Simulation summary

With r²SCAN, we obtain for SrPd₄Si₁₂ (space group No. 204) an average QTAIM atomic volume of Sr of 17.6 Å3, an average QTAIM atomic volume of Pd of 20.2 Å3 and an average QTAIM atomic volume of Si of 16.4 Å3.
Calculations on SrTi2F10 (space group C2/c) with r²SCAN yield an average QTAIM atomic volume of Sr of 16.8 Å3, an average QTAIM atomic volume of Ti of 6.5 Å3 and an average QTAIM atomic volume of F of 13.7 Å3.
With r²SCAN, we obtain for SrMn₃Al₉ (space group No. 12) an average QTAIM atomic volume of Sr of 17.4 Å3, an average QTAIM atomic volume of Mn of 18.1 Å3 and an average QTAIM atomic volume of Al of 16.0 Å3.
Calculations on SrFeZr₂N₄ (space group No. 63) with r²SCAN yield an average QTAIM atomic volume of Sr of 16.0 Å3, an average QTAIM atomic volume of Fe of 9.3 Å3, an average QTAIM atomic volume of Zr of 11.3 Å3 and an average QTAIM atomic volume of N of 14.2 Å3.